Relaxed structures from a DFT study of NH2 adsorbed on Mo(321) precovered with 6.3 Br per nm²

They can include metastable forms and reference structures, such as a clean host or a free molecule. Learned potentials proposed many of the starting structures, and made any amorphous part.

A slab (Br7H2Mo66N), relaxed in rev-vdW-DF2 with the first 30 atoms held:
76
Lattice="9.9571 0 0 -1.9914 11.1768 0 0 0 25" pbc="T T F"
Mo 0 0 6
Mo 7.966 1.863 6
Mo 5.974 3.726 6
Mo 3.983 5.588 6
Mo 1.991 7.451 6
Mo 0 9.314 6
Mo 2.987 0.532 6.841
Mo 0.996 2.395 6.841
Mo 8.961 4.258 6.841
Mo 6.97 6.121 6.841
Mo 4.978 7.983 6.841
Mo 2.987 9.846 6.841
Mo 5.974 1.065 7.683
Mo 3.983 2.927 7.683
Mo 1.991 4.79 7.683
Mo 0 6.653 7.683
Mo 7.966 8.516 7.683
Mo 5.974 10.379 7.683
Mo 8.961 1.597 8.525
Mo 6.97 3.46 8.525
Mo 4.978 5.322 8.525
Mo 2.987 7.185 8.525
Mo 0.996 9.048 8.525
Mo -0.996 10.911 8.525
Mo 3.983 0.266 9.366
Mo 1.991 2.129 9.366
Mo 0 3.992 9.366
Mo 7.966 5.854 9.366
Mo 5.974 7.717 9.366
Mo 3.983 9.58 9.366
Mo 6.997 0.807 10.227
Mo 5.007 2.663 10.217
Mo 2.999 4.519 10.229
Mo 1.014 6.395 10.203
Mo -0.987 8.267 10.22
Mo 6.987 10.117 10.21
Mo 4.002 6.895 11.026
Mo 0.054 1.317 11.068
Mo 8.014 3.192 11.071
Mo 6.008 5.036 11.057
Mo 2.018 8.765 11.061
Mo 0.03 10.636 11.076
Mo 6.956 7.461 11.841
Mo 3.018 11.165 11.84
Mo 3.027 1.839 11.907
Mo 1.016 3.764 11.882
Mo -0.993 5.596 11.873
Mo 4.993 9.305 11.907
Mo 7.99 0.502 12.725
Mo 3.986 4.219 12.749
Mo -0.006 7.91 12.706
Mo 6.01 2.33 12.776
Mo 1.971 6.069 12.792
Mo 7.954 9.785 12.802
Mo 1.012 1.247 13.505
Mo 9.012 2.94 13.487
Mo 7.014 4.903 13.487
Mo 4.976 6.644 13.479
Mo 2.981 8.492 13.451
Mo 1.001 10.355 13.571
Mo 4.06 1.49 14.264
Mo 7.881 7.133 14.319
Mo 5.947 9.033 14.289
Mo 3.893 10.883 14.305
Mo 2.042 3.44 14.421
Mo 0.065 5.375 14.389
Br -1.05 10.57 15.279
Br 7.138 3.117 15.382
Br 2.237 9.309 15.839
N 1.116 4.461 15.993
Br 5.692 7.012 16.05
Br 5.558 10.696 16.317
Br -0.615 6.948 16.422
Br 3.484 2.531 16.505
H 0.545 3.907 16.64
H 1.692 5.096 16.556

A slab (Br7H2Mo66N), relaxed in rev-vdW-DF2 with the first 30 atoms held:
76
Lattice="9.9571 0 0 -1.9914 11.1768 0 0 0 25" pbc="T T F"
Mo 0 0 6
Mo 7.966 1.863 6
Mo 5.974 3.726 6
Mo 3.983 5.588 6
Mo 1.991 7.451 6
Mo 0 9.314 6
Mo 2.987 0.532 6.841
Mo 0.996 2.395 6.841
Mo 8.961 4.258 6.841
Mo 6.97 6.121 6.841
Mo 4.978 7.983 6.841
Mo 2.987 9.846 6.841
Mo 5.974 1.065 7.683
Mo 3.983 2.927 7.683
Mo 1.991 4.79 7.683
Mo 0 6.653 7.683
Mo 7.966 8.516 7.683
Mo 5.974 10.379 7.683
Mo 8.961 1.597 8.525
Mo 6.97 3.46 8.525
Mo 4.978 5.322 8.525
Mo 2.987 7.185 8.525
Mo 0.996 9.048 8.525
Mo -0.996 10.911 8.525
Mo 3.983 0.266 9.366
Mo 1.991 2.129 9.366
Mo 0 3.992 9.366
Mo 7.966 5.854 9.366
Mo 5.974 7.717 9.366
Mo 3.983 9.58 9.366
Mo 6.991 0.801 10.202
Mo 4.99 2.677 10.214
Mo 3.003 4.531 10.209
Mo 1.019 6.395 10.23
Mo -0.97 8.25 10.213
Mo 6.987 10.108 10.233
Mo 0.021 1.308 11.032
Mo 7.996 3.174 11.061
Mo 6.004 5.052 11.075
Mo 4.036 6.903 11.062
Mo 2.036 8.777 11.075
Mo 0.037 10.622 11.063
Mo 2.976 1.875 11.832
Mo -0.973 5.574 11.843
Mo 4.987 0.005 11.886
Mo 1.007 3.715 11.911
Mo 7.002 7.439 11.919
Mo 5.006 9.34 11.873
Mo 5.987 2.334 12.681
Mo 2.004 6.078 12.726
Mo 7.978 9.815 12.746
Mo 7.949 0.474 12.796
Mo 3.967 4.2 12.789
Mo 0.023 7.917 12.785
Mo 1.008 1.064 13.489
Mo 8.962 2.905 13.458
Mo 4.989 6.827 13.507
Mo 3.03 8.515 13.469
Mo 1.033 10.495 13.49
Mo 6.967 4.756 13.573
Mo 3.922 1.568 14.314
Mo 1.985 3.431 14.302
Mo -0.1 5.296 14.307
Mo 8.035 7.077 14.27
Mo 5.965 9.032 14.415
Mo 4.012 10.962 14.363
Br 4.907 4.982 15.296
Br 1.106 8.651 15.312
N 5.376 1.256 15.812
H 6.087 1.985 15.949
Br 8.176 3.662 15.861
Br 1.842 1.398 16.089
Br 1.541 5.081 16.329
Br 7.623 8.296 16.433
Br 4.564 9.652 16.548
H 5.079 0.922 16.734

A slab (Br7H2Mo66N), relaxed in rev-vdW-DF2 with the first 30 atoms held:
76
Lattice="9.9571 0 0 -1.9914 11.1768 0 0 0 25" pbc="T T F"
Mo 0 0 6
Mo 7.966 1.863 6
Mo 5.974 3.726 6
Mo 3.983 5.588 6
Mo 1.991 7.451 6
Mo 0 9.314 6
Mo 2.987 0.532 6.841
Mo 0.996 2.395 6.841
Mo 8.961 4.258 6.841
Mo 6.97 6.121 6.841
Mo 4.978 7.983 6.841
Mo 2.987 9.846 6.841
Mo 5.974 1.065 7.683
Mo 3.983 2.927 7.683
Mo 1.991 4.79 7.683
Mo 0 6.653 7.683
Mo 7.966 8.516 7.683
Mo 5.974 10.379 7.683
Mo 8.961 1.597 8.525
Mo 6.97 3.46 8.525
Mo 4.978 5.322 8.525
Mo 2.987 7.185 8.525
Mo 0.996 9.048 8.525
Mo -0.996 10.911 8.525
Mo 3.983 0.266 9.366
Mo 1.991 2.129 9.366
Mo 0 3.992 9.366
Mo 7.966 5.854 9.366
Mo 5.974 7.717 9.366
Mo 3.983 9.58 9.366
Mo 6.982 0.794 10.229
Mo 4.996 2.669 10.203
Mo 2.995 4.542 10.22
Mo 1.012 6.392 10.21
Mo -0.969 8.259 10.228
Mo 6.998 10.115 10.216
Mo 7.985 3.17 11.026
Mo 0.034 1.31 11.057
Mo 6.001 5.039 11.061
Mo 4.012 6.911 11.076
Mo 2.045 8.768 11.068
Mo 0.048 10.643 11.071
Mo 0.982 3.736 11.841
Mo 7.001 7.44 11.84
Mo 4.998 0.038 11.882
Mo 2.989 1.87 11.873
Mo -0.982 5.58 11.907
Mo 5.018 9.291 11.906
Mo 7.969 0.495 12.75
Mo 3.977 4.184 12.706
Mo 0.024 7.954 12.725
Mo 5.953 2.345 12.792
Mo 1.979 6.06 12.802
Mo 8 9.782 12.777
Mo 1.038 1.178 13.486
Mo 8.958 2.919 13.479
Mo 6.963 4.767 13.452
Mo 3.003 8.7 13.505
Mo 1.044 10.391 13.485
Mo 4.983 6.631 13.571
Mo 1.907 3.409 14.319
Mo -0.029 5.309 14.29
Mo 7.875 7.159 14.305
Mo 6.05 8.943 14.263
Mo 4.047 1.649 14.389
Mo 4.033 10.892 14.421
Br 2.933 6.847 15.28
Br -0.828 10.569 15.382
Br 6.22 5.585 15.84
N 5.096 0.736 15.991
Br -0.281 3.286 16.048
Br -0.416 6.971 16.317
Br 3.369 3.226 16.421
Br 5.474 9.984 16.503
H 4.529 0.178 16.64
H 5.674 1.37 16.555

A slab (Br7H2Mo66N), relaxed in rev-vdW-DF2 with the first 30 atoms held:
76
Lattice="9.9571 0 0 -1.9914 11.1768 0 0 0 25" pbc="T T F"
Mo 0 0 6
Mo 7.966 1.863 6
Mo 5.974 3.726 6
Mo 3.983 5.588 6
Mo 1.991 7.451 6
Mo 0 9.314 6
Mo 2.987 0.532 6.841
Mo 0.996 2.395 6.841
Mo 8.961 4.258 6.841
Mo 6.97 6.121 6.841
Mo 4.978 7.983 6.841
Mo 2.987 9.846 6.841
Mo 5.974 1.065 7.683
Mo 3.983 2.927 7.683
Mo 1.991 4.79 7.683
Mo 0 6.653 7.683
Mo 7.966 8.516 7.683
Mo 5.974 10.379 7.683
Mo 8.961 1.597 8.525
Mo 6.97 3.46 8.525
Mo 4.978 5.322 8.525
Mo 2.987 7.185 8.525
Mo 0.996 9.048 8.525
Mo -0.996 10.911 8.525
Mo 3.983 0.266 9.366
Mo 1.991 2.129 9.366
Mo 0 3.992 9.366
Mo 7.966 5.854 9.366
Mo 5.974 7.717 9.366
Mo 3.983 9.58 9.366
Mo 6.983 0.812 10.223
Mo 4.998 2.665 10.215
Mo 3.004 4.536 10.216
Mo 1.019 6.395 10.207
Mo -0.983 8.255 10.232
Mo 6.995 10.109 10.204
Mo 0.042 1.301 11.062
Mo 7.998 3.179 11.069
Mo 6.02 5.032 11.061
Mo 4.022 6.908 11.074
Mo 2.036 8.762 11.062
Mo 0.037 10.622 11.078
Mo 1.012 3.723 11.804
Mo 4.991 0.022 11.862
Mo 3 1.854 11.907
Mo -0.978 5.577 11.905
Mo 6.991 7.461 11.868
Mo 4.991 9.319 11.894
Mo 7.983 0.467 12.685
Mo 3.976 4.185 12.713
Mo 0.005 7.905 12.727
Mo 5.95 2.328 12.822
Mo 1.997 6.058 12.778
Mo 7.954 9.762 12.819
Mo 0.983 1.202 13.503
Mo 8.964 2.887 13.488
Mo 6.957 4.935 13.503
Mo 4.999 6.628 13.467
Mo 2.992 8.665 13.504
Mo 1.011 10.362 13.477
Mo 0.057 5.187 14.249
Mo 1.953 3.455 14.306
Mo 5.99 9.047 14.336
Mo 3.976 1.563 14.375
Mo 7.924 7.125 14.403
Mo 3.934 10.878 14.367
Br 7.033 3.091 15.35
Br 3.045 6.792 15.287
Br -0.942 10.5 15.322
N 5.547 10.584 15.73
H 8.232 0.164 15.752
Br -0.392 6.392 16.418
Br 4.564 0.064 16.54
Br 3.188 3.19 16.47
Br 6.44 7.671 16.523
H 5.308 10.345 16.699
